Calculated properties

Compound & Space group & System & Functional & Remark & Result \\
\hline
Ni₃Mg₂B & R3̄m & neutral B on the Ni site, simulation box of 24 atoms & r²SCAN+rVV10 & - & density of electronic states g(E) within roughly 0.4 eV on either side of the Fermi level 0.389 states/eV per atom \\
Sc2Au2Zn3 & - & (100) film, about 9 Å thick (on the ordered crystal's own axes), with Pt for the outermost Au & HSE06 & - & work function φ 3.46 eV \\
Sr3In2As4 & C2/m & - & optPBE-vdW & - & calculated energy gap between occupied and unoccupied states 0.193 eV \\
BiRh₂La₅ & Fmmm & neutral Rh on the Bi site, simulation box of 32 atoms & HSE06 & - & calculated energy gap between occupied and unoccupied states 0.000 eV \\
AlZn₂Cu₅ & - & thin film exposing the (100) face, t_film ≈ 7 Å, surface ∥ parent {110}_tet, Ga replacing the outermost Al & HISS & - & work function φ 4.35 eV \\
In5Ga3Se8 & Pm & - & GW (G0W0 from r²SCAN) & - & calculated largest spacing between adjacent energy levels near the Fermi level 1.422 eV; calculated energy gap between occupied and unoccupied states 1.422 eV \\
ordered SnPtS₀.₅Se₃.₅ & Cm & atomically thin sheet, thickness of 2 layers & rVV10 & doubtful & conduction band minimum below the vacuum level 4.91 eV \\
Mg2Rh3Si & Cmmm & - & r²SCAN+SOC & - & enthalpy of formation -0.76 eV atom⁻¹ \\
nickel monosilicide & - & thin film exposing the (001) face, thickness ≈ 8 Å & r2SCAN & - & work function φ 4.43 eV \\
Fe3PtNi4 & I4/mmm & Co substituting for Pt, 1 in 4 & r²SCAN-L & doubtful: it includes the strain energy of another functional's geometry & ΔE_sub 0.14 eV \\
In5AsSb4 & Cm & (010) surface, 9.1 Å film & r²SCAN+D3(BJ)-ATM & - & calculated band gap 1.09 eV \\
Nb₂HfSe₆ & C2/m & atomically thin sheet, 1L & r²SCAN+D3(BJ) & - & enthalpy of formation -1.03 eV atom⁻¹ \\
PdPt₃Se₈ & - & neutral Pd vacancy in a sheet, 48-atom host supercell, chemical potentials taken from the elemental phases & PBEsol & - & ΔE_f 2.94 eV \\
TiSi2-type Al₂Ru & - & Al-site Fe, 1/32 substitution & AK13 & - & M_tot per cell 4.927 μB; largest single-site spin moment (m_max) 3.295 μB \\
La2Fe2O3S2 & I4/mmm & - & PBEsol+DMFT & - & long-time d-shell moment in the paramagnet (maximum over sites) 3.741 μB; maximum instantaneous local moment of a d shell 3.780 μB \\
ScYLa₂O₆ & P2₁/c & - & PBEsol & - & hole effective mass (harmonic mean over directions) 1.788 m_0; Hill-averaged shear modulus G_H 70.67 GPa; Young's modulus (Voigt–Reuss–Hill average) 184.2 GPa; Hill-averaged Poisson ratio 0.303; longitudinal wave speed c_L in a polycrystal 6.446 km/s \\
Co₆Hf₂B & Fm3̄m & - & PBEsol+DMFT & - & long-time d-shell moment in the paramagnet (maximum over sites) 0.256 μB; maximum instantaneous local moment of a d shell 1.425 μB; quasiparticle mass renormalisation 1.559 \\
Nb₃Si₂ & P4/mbm & Nb-site Sc (6-fold site), 1/18 substitution & PBEsol & - & density of electronic states g(E) within roughly 0.4 eV on either side of the Fermi level 0.553 states/eV per atom \\
Ba2Ag3Se2S2 & I4/mmm & (100) surface, 4.8 Å film & PBEsol & - & density of electronic states g(E) within roughly 0.2 eV on either side of the Fermi level 0.489 states/eV per atom \\
RhVAs & - & thin film exposing the (100) face, thickness ≈ 12 Å & PBEsol & doubtful & density of electronic states g(E) within roughly 0.2 eV on either side of the Fermi level 0.681 states/eV per atom; spin polarization near the Fermi level 19.57 %; largest single-site spin moment (m_max) 0.934 μB \\
SnHfSc & P4/nmm & - & PBEsol & - & lowest zone-center optical phonon frequency (negative if imaginary) 85.59 cm^-1 \\
Mg2RuH6 & Fm-3m & neutral H vacancy, 72-atom cell, from the pure elements & PBEsol & - & ΔE_f 1.47 eV \\
WNiSi & - & (001) film, about 10 Å thick (on the ordered crystal's own axes), with Co for the outermost W & HSEsol & - & magnetic moment per atom 0.28 Bohr magnetons per atom \\
2H graphite (carbon) & - & substitutional Co atom (site 1 of 2), 3.57% Co substitution & AK13 & doubtful & reflectance at 589 nm 25.78 %; index of refraction n for 589 nm light 2.396; extinction coefficient κ (λ = 589 nm) 1.175; index of refraction n for 193 nm light 0.678; extinction coefficient κ (λ = 193 nm) 0.958 \\
HfPt2Ag & P4/mmm & neutral C interstitial, 32-atom cell, from the pure elements & mBEEF & doubtful: it includes the strain energy of another functional's geometry & ΔE_f 2.27 eV \\
TlKTe₅ & Cm & neutral K vacancy, simulation box of 28 atoms & PBEsol & - & density of electronic states g(E) within roughly 0.4 eV on either side of the Fermi level 0.397 states/eV per atom \\
(101̄0)-oriented Zn₃NiRh₂ surface & P3̄m1 & 7.2 Å thick film & MACE-MPA-0 (machine-learned potential) & - & γ_surf 1.68 J/m^2 \\
Ag5Pd3Al & Imm2 & - & LAK & - & density of electronic states g(E) within roughly 0.4 eV on either side of the Fermi level 0.273 states/eV per atom \\
beta-strontium disilicide & - & Sr-site Ba, 1/10 substitution & optB88-vdW & - & density of electronic states g(E) within roughly 0.4 eV on either side of the Fermi level 0.310 states/eV per atom \\
(100)-oriented CoYSi surface & P4/nmm & 5.9 Å thick film & LDA & - & work function φ 3.57 eV \\
InMn & P4/mmm & - & PBEsol & - & density of electronic states g(E) within roughly 0.4 eV on either side of the Fermi level 0.661 states/eV per atom; spin polarization near the Fermi level -27.71 %; Hill-averaged shear modulus G_H 56.08 GPa; Young's modulus (Voigt–Reuss–Hill average) 141.1 GPa; C11 189.9 GPa; C12 41.12 GPa \\
SnZnAsSb & Cc & Zn-site Hg, 1/8 substitution & MACE-MPA-0+D3(BJ) (machine-learned potential) & - & ΔE_sub 0.69 eV \\